DFT results

## Al2GaN2As (space group No. 107)
PBEsol results
DOS within ~0.2 eV of EF: 0.189 states/eV per atom

## Ag2InAlSSe3 (space group No. 1)
HSE06 results
calculated band-gap energy: 1.81 eV

## ordered Ta0.5Nb0.5Mo4 (space group No. 83), +0.5% biaxial strain in the (100) plane
r²SCAN results
DOS within ~0.2 eV of EF: 0.465 states/eV per atom
E(ε) − E(0): 0.882 meV atom⁻¹
average of the two in-plane principal stresses (tension taken as positive): 1.885 GPa

## YMg2La (space group Fm-3m)
SOGGA results
formation energy per atom: -0.10 eV atom⁻¹

## Be4FeGe (space group No. 216), on the lattice of Be4FeSi
PET-OMat-S (machine-learned potential) results
speed of sound (longitudinal, polycrystalline): 8.558 km/s
transverse wave speed cT in a polycrystalline solid: 5.303 km/s
elastic Debye temperature θD: 857.5 K

## C2F6Hg2O6S2 (space group P-1), at 1.5 GPa
SevenNet-0+D3(BJ) (machine-learned potential) results
min. optical phonon freq. at Γ (imag. as negative): 31.82 cm⁻¹

## CaFeNiSi2 (space group No. 22)
SevenNet-0 (machine-learned potential) results
transverse wave speed cT in a polycrystalline solid: 3.051 km/s
elastic Debye temperature θD: 409.6 K

## YNiZn4 (space group No. 216)
MACE-MPA-0 (machine-learned potential) results
min. optical phonon freq. at Γ (imag. as negative): -85.73 cm⁻¹